We ran r2SCAN meta-GGA on an In atom (with a share of the trapped electrons; neighbours O at 2.17, 2.21, 2.34, 2.51 and 2.58 Å; nearest metal In at 3.06 Å; 2.91 Å from the defect) at interstitial H (charge -1; as a hydroxyl; nearest metals In at 2.3 Å, Zn at 2.4 Å, In at 2.5 Å, In at 2.7 Å and In at 2.9 Å) in a-In–Ga–Zn–O with cation ratio In:Ga:Zn = 10:1:1 (remark: such values missed their lab check, which had only other elements; a learned potential made the glass; it may ionize in a larger cell; metals trap two of the electrons, and in HSE06 such forms are almost never as stable as charge +1; includes a lasting rearrangement of the glass; the sign means little, as η is near 1) and found that its ¹¹⁵In C_Q is -292 MHz and its electric field gradient asymmetry parameter is 0.97.